Simulation summary

When the Ga knock-on in InGaAs2 (ZB with CuAu ordering, 4 As nearest neighbours, 144-atom cell, 0 K, PKA direction [-0.41 -1 -0.02], 41° off the nearest-neighbour bond, straight-line miss distance 1.3 Å at the As atom 4.7 Å ahead, single run at 24.8 eV) is calculated with HSE06 on r²SCAN geometries (remark: not checked against measurements), the max. PE over trajectory frames (perfect lattice taken as zero) is 18.84 eV.
When a recoiling N atom in Si2N2O (sinoite structure, axes c < b < a, bonded to 3 Si, 200-atom cell at 0 K, kicked about 3° off the line of one of its bonds, away from that neighbour, 60° from pointing at a bonded neighbour, 14° from the c axis, on a line that passes 1.1 Å from the N atom 2.5 Å ahead, one trajectory after a recoil of 15.7 eV) is calculated with r2SCAN meta-GGA (remark: not checked against measurements), the max. PE over trajectory frames (perfect lattice taken as zero) is 12.64 eV.
When the Al knock-on in aluminum nitride in P6_3mc, #186 (hexagonal wurtzite lattice, struck atom bound to 4 nitrogen atoms, cell of 192 atoms at 0 K, a single 88.7 eV recoil in the [-0.73 1 -0.27 -0.28] direction, 43° from heading straight for a bonded atom, initial line of flight missing the nitrogen atom 3.5 Å ahead by 1.0 Å) is calculated with HSE06 on r²SCAN geometries (remark: not checked against measurements), the max. PE over trajectory frames (perfect lattice taken as zero) is 64.17 eV.
When a recoiling O atom in HfO2 (monoclinic baddeleyite structure, axes a < b < c, β = 99°, bonded to 3 Hf, 192-atom cell at 0 K, kicked about 3° off [001], 69° from pointing at a bonded neighbour, on a line that passes 1.0 Å from the O atom 2.6 Å ahead, one trajectory after a recoil of 24.8 eV) is calculated with r2SCAN meta-GGA (remark: not checked against measurements; may be off, as a trajectory didn't conserve energy well), the max. PE over trajectory frames (perfect lattice taken as zero) is 19.62 eV.
We ran RPBE on r²SCAN geometries on the C knock-on in silicon carbide in F-43m, #216 (single 35.7 eV recoil along [-0.2 -1 -0.57] in a 184-atom cell at 0 K, 4-fold Si coordination, launched 29° from the vector to a bonded neighbour, initial line of flight passing 0.9 Å from the Si atom 1.6 Å ahead) (remark: not checked against measurements) and found that its max. PE over trajectory frames (perfect lattice taken as zero) is 25.93 eV.
When the Al knock-on in aluminum antimonide in F-43m, #216 (struck atom bonded to 4 Sb, 11.9 eV transferred, single event, 144 atoms per cell, 0 K, initial momentum ~3° off [110] and 38° off the direction to a bonded atom, Al lying 4.4 Å downrange at a lateral offset of 0.2 Å) is calculated with HSE06 on r²SCAN geometries (remark: not checked against measurements), the max. PE over trajectory frames (perfect lattice taken as zero) is 10.15 eV.